When the band of the Ge-H stretch of GeH bonded to three Si (one mode per cell) at the reacting site before the step BH3(g) + H* → BH2* + H2(g) (at a surface Ge atom next to Si) on Si(001)-2x1 with a chemisorbed H layer (simulation cell of 2.4 nm²) is calculated with rev-vdW-DF2 (remark: not checked against measurements), the infrared intensity (per cell, field normal to the surface) is 25 km/mol.
We ran PBEsol on the band of the Si-O stretch of OH bonded to Si (mixed with the Si-O stretch of O bonded to Hf and Si; motion of the slab's own bonds; 2 modes per cell) at the reacting site after the step O-H* + O-Hf(C5H5)(NMe2)2* → (O)2Hf(C5H5)(NMe2)* + HNMe2 (earlier: HfCp(NMe2)3 binds at O-H and loses NMe2 as HNMe2) on a-SiO2 (4.1 OH/nm²) (simulation cell of 1.5 nm²) (remark: not checked against measurements; one small patch, and a learned potential made the glass; the product may have lower forms) and found that its infrared intensity (per cell, field normal to the surface) is 5.8 km/mol.
We ran PBEsol on the band of the rock of CH3 bonded to Si (the higher in wavenumber of 2 such; 3 modes per cell) at the reacting site after the step O-H* + SiMe2(NMe2)2 → O-SiMe2(NMe2)* + HNMe2 on hydroxylated (-111) face of monoclinic-phase HfO2 with singly coordinated OH at 2.3 nm⁻² and bridging OH at 2.3 nm⁻² (simulation cell of 1.3 nm²) (remark: not checked against measurements; the product may have lower forms; rough, from few k-points) and found that its infrared intensity (per cell, summed over both in-plane directions) is 320 km/mol.
When the band of the Al-O stretch of O bonded to Al and Mo (mixed with the Mo-O stretch of O bonded to Al and Mo; motion of the slab's own bonds; one mode per cell) at the reacting site after the step MoO2Cl2 → MoO2Cl* + Cl* on bare AlN(10-10) (simulation cell of 0.9 nm²) is calculated with r2SCAN+rVV10 (remark: not checked against measurements; the product may have lower forms), the infrared intensity (per cell, field normal to the surface) is 13 km/mol.
When the band of the rock of NH2 bonded to Si (5 modes per cell) at the reacting site before the step N-H* + Hf(NEtMe)4 → N-Hf(NEtMe)3* + HNEtMe on β-phase Si3N4 (0001) surface with areal densities of 6.0 NH2/nm² and 6.0 NH/nm² (simulation cell of 1.5 nm²) is calculated with PBEsol (remark: not checked against measurements), the infrared intensity (per cell, field normal to the surface) is 3.0 km/mol.